First-principles data

Formula  Space group  Functional  Formation energy [eV/atom]
Dy2FeGa8  P4/mmm  DFT-PBE  -0.4